Calculated properties

indium gallium oxide (amorphous, 1 In per 5 Ga), Ga atom (neighbours O at 1.85, 1.86, 1.89, 1.91 and 2.05 Å; nearest metal Ga at 2.79 Å; 2.59 Å from the defect) at interstitial H (charge +1; as a hydroxyl; nearest metals Ga at 2.3 Å, Ga at 2.6 Å, Ga at 2.8 Å, Ga at 2.8 Å and Ga at 2.8 Å); HSE06 on r²SCAN geometries (remark: such values missed their lab check; a learned potential made the glass); ⁷¹Ga C_Q -5.3 MHz; electric-field-gradient (EFG) asymmetry η 0.47
amorphous Ga-Zn oxide (Ga:Zn = 2:1), Ga atom (with a share of the trapped electrons; neighbours O at 1.88, 1.89 and 1.93 Å; nearest metal Ga at 2.56 Å; 1.65 Å from the defect) at an O vacancy (charge 0; the missing O was bonded to 2 Ga and 1 Zn; nearest metals Ga at 1.4 Å, Ga at 1.6 Å, Zn at 2.4 Å, Ga at 3.1 Å and Ga at 3.3 Å); DFT-r2SCAN (remark: such values missed their lab check; a learned potential made the glass); ⁷¹Ga C_Q 13.2 MHz; electric-field-gradient (EFG) asymmetry η 0.53